monoclinic Cs2BiSbO4 (space group C2), C2 chemical order, 33% hetero-pairs by PBE+D3(BJ) (remark: doubtful: it includes the strain energy of another functional's geometry) -> energy relative to the C2 order with 100% unlike pairs 0.726 meV/atom
orthorhombic AuAg2Sn (space group Pmm2) by PET-OMAD-S (machine-learned potential) -> bulk modulus 96 GPa
BiSbSeTe2, isolated sheet, uniaxial strain εyy = +1.5%, y in-plane and ⊥ shortest lattice vector by GLLB-SC -> calculated band gap 1.20 eV
hexagonal Ge2Sb2Te5 (space group P-3m1), +0.5% uniaxial strain along [1-100] by PBE0@PBE -> calculated smallest direct gap 1.017 eV; vs observed: unstrained Ge2Sb2Te5 (hexagonal, P-3m1): optical gap 0.5 eV
NiAg (space group R-3m), +1.5% uniaxial strain along [0001], other dimensions held by SevenNet-l3i5 (machine-learned potential) -> lowest optical phonon at the zone centre (negative if imaginary) 94.50 cm⁻¹
monoclinic CoNi3GeSi3 (space group Pm), (001) in-plane biaxial strain of +2% by PBE (remark: doubtful: the average over energy may be far from the value at the Fermi level itself, and can even change the other way) -> density of states within about 0.2 eV of the Fermi level 0.300 states/eV per atom
orthorhombic NdNi6Sn6 (space group Cmcm) by PBE -> volume 17.3 Å³ per atom
monoclinic Ta4NbC5 (space group C2/m) by PET-OMAD-S (machine-learned potential) -> volume 11.0 Å³ per atom